The (001) surface of RuPS (space group P21/c) (5.4 Å film) was studied in PET-OMAD-S (machine-learned potential), where its specific surface energy equals 1.05 J/m2.
monoclinic Li$_{4}$Si$_{2}$Se$_{5}$S (space group #8) was studied in r2SCAN, where its K$_{0}$ equals 33 GPa.
Within r2SCAN, neutral V$_\text{Nb}$ (site 1 of 2) in rhombohedral Hf$_{2}$Nb$_{2}$WC$_{5}$ (space group #160) (40-atom host supercell) is found to have an average outward relaxation of the first-neighbor shell around the defect of 0.070 Å and a maximum displacement of a host atom from its unrelaxed position of 0.196 Å.
Mg2NiPdO6 (space group R3) was studied in PBEsol (remark: doubtful), where its mean electronic dielectric constant ε$_{∞}$ equals 8.668 and its isotropically averaged refractive index n(λ → ∞) equals 2.944.
Neutral V$_\text{N}$ in hexagonal Ba$_{3}$SnN (space group #194) (30-atom host supercell) was studied in r2SCAN, where its average outward relaxation of the first-neighbor shell around the defect equals 0.321 Å and its maximum displacement of a host atom from its unrelaxed position equals 0.336 Å.
Within HSE06, the (110) surface of TaCoNiAl (space group F-43m) (4.2 Å film) is found to have a workfunction of 4.69 eV.
Within HSE06, an orthorhombic MoNiSi(100) slab (space group #62) (d$_{slab}$ = 6.0 Å) is found to have a workfunction of 4.72 eV.
Within r2SCAN, Nb substituting for Ir in ZnIrF6 (space group R-3) (1 in 4) is found to have a lattice parameter a of 5.013 Å, a cell length c of 13.87 Å, a mean dopant–neighbour distance over the 6 closest atoms of 1.902 Å and a change in average atomic volume of 1.177 %.
Within MACE-MPA-0 (machine-learned potential), Ru$_\text{Ta}$ in gamma′-TaCo$_{3}$ (on 1 of 8 sublattice sites) is found to have a substitution energy of 2.04 eV.
Ba2CaTeO6 (space group Fm-3m) was studied in BLYP, where its theoretical VBM–CBM gap equals 3.65 eV.
Zn$_\text{Si}$ in tetragonal Fe$_{2}$GaSi (space group #123) (on 1 of 8 sublattice sites) was studied in PBEsol+DMFT, where its max. long-lived d moment (PM state) equals 0.386 μ_B and its max. instantaneous d moment equals 1.692 μ_B.
Within HSE06, a neutral Cu vacancy (site 1 of 2) in Cu3VS2Te2 (space group Cmm2) (32-atom cell, from the pure elements) (remark: doubtful: it includes the strain energy of another functional's geometry) is found to have an E$_{f}$ of 1.44 eV.
The (100) surface of FeNi4Al (space group C2/m) (3.8 Å film) was studied in PBEsol+SOC, where its net magnetic moment μ equals 0.81 μ_B/atom.
K6Na6Bi3Sb (space group Cm) was studied in r2SCAN (remark: doubtful: it includes the strain energy of another functional's geometry), where its enthalpy of mixing ΔH$_{mix}$ from the P3m1 end members K$_{3}$Na$_{3}$Bi$_{2}$ and K$_{3}$Na$_{3}$Sb$_{2}$ equals 1.388 meV per atom.
An Oᵢ⁰ center in CsF₆HgRb (space group No. 156) (27-atom supercell, elemental reference states) was studied in r2SCAN, where its E$_{f}$ equals 1.56 eV.
a trigonal Ga$_{3}$As$_{2}$Sb(10$\bar{1}$0) slab (space group #157) (d$_{slab}$ = 12.3 Å) was studied in HSE06, where its theoretical minimum vertical band gap equals 1.518 eV.
Within HSE06, neutral Mo$_\text{Ti}$ (next to 11 Mo and 3 Ti) in orthorhombic Ti$_{3}$Mo$_{13}$ (space group #38) (32-atom host supercell) is found to have a D(E) averaged from about 0.4 eV below to about 0.4 eV above E$_{F}$ of 0.487 states/eV per atom.
Ag$_\text{Mg}$ in rhombohedral Mg$_{2}$Ti$_{3}$AlS$_{8}$ (space group #166) (on 1 of 4 sublattice sites) was studied in MACE-MPA-0 (machine-learned potential), where its substitution energy equals 1.65 eV.
Se$_\text{N}$ in cubic tungsten dinitride (space group #227) (on 1 of 16 sublattice sites) was studied in PBEsol (remark: doubtful: the cell isn't fully relaxed), where its theoretical width of the largest electronic gap close to E$_{F}$ equals 0.831 eV and its theoretical gap between the highest occupied and lowest unoccupied levels equals 0.000 eV.
Co2Ag2Cu (space group C2/m) was studied in PET-OMat-S (machine-learned potential), where its lowest q = 0 optical phonon frequency ν$_{opt}$ (minus sign if imaginary) equals 93.90 cm⁻¹.
The (010) surface of PtNi2Ag3O6 (space group C2/m) (9.0 Å film) was studied in HSE06 (remark: doubtful), where its conduction band minimum below the vacuum level equals 5.59 eV.
Within HSE06, Pd$_\text{Pt}$ in rhombohedral Hf$_{2}$V$_{3}$Pt (space group #166) (on 1 of 4 sublattice sites) is found to have a D(E) averaged from about 0.4 eV below to about 0.4 eV above E$_{F}$ of 0.592 states/eV per atom.
An ultrathin sheet of orthorhombic lead carbodiimide (space group #62) (1-layer) was studied in rev-vdW-DF2, where its E$_{vac}$ − E$_{VBM}$ equals 4.64 eV.
Li substituting for Mg (12-fold site) in Mg2Rh (space group P-62m) (1 in 18) was studied in r2SCAN, where its lattice parameter a equals 7.439 Å, its cell length c equals 3.118 Å, its mean dopant–neighbour distance over the 12 closest atoms equals 2.859 Å and its change in average atomic volume equals -1.075 %.